DFT results

DFT-r2SCAN predicts that the 121Sb Mössbauer spectrum of AgScSbS4 (space group Imma) has an isomer shift (IS) at the Sb site relative to InSb of -3.83 mm/s, an electric quadrupole interaction parameter eQV_zz for antimony of 1.82 mm/s, a V_zz at the Sb nucleus of -4.15 ×10²¹ V/m² and a quadrupole asymmetry parameter for antimony of 0.50.
r2SCAN+rVV10 gives the 121Sb Mössbauer resonance in copper antimony diselenide (CuSbSe2) (space group Pm) an isomer shift (IS) at the Sb site relative to InSb of -4.85 mm/s, an electric quadrupole interaction parameter eQV_zz for antimony of 9.10 mm/s, a V_zz at the Sb nucleus of -20.8 ×10²¹ V/m² and a quadrupole asymmetry parameter for antimony of 0.25.
DFT-r2SCAN gives the 121Sb Mössbauer resonance in SbP4O12 (space group P21) an isomer shift (IS) at the Sb site relative to InSb of -3.42 mm/s, an electric quadrupole interaction parameter eQV_zz for antimony of 2.10 mm/s, a V_zz at the Sb nucleus of -4.79 ×10²¹ V/m² and a quadrupole asymmetry parameter for antimony of 0.79.
r2SCAN+rVV10 gives the 121Sb Mössbauer resonance in TlAgSbTe3 (space group P21/m) an isomer shift (IS) at the Sb site relative to InSb of -4.69 mm/s, an electric quadrupole interaction parameter eQV_zz for antimony of -0.79 mm/s, a V_zz at the Sb nucleus of 1.80 ×10²¹ V/m² and a quadrupole asymmetry parameter for antimony of 0.54.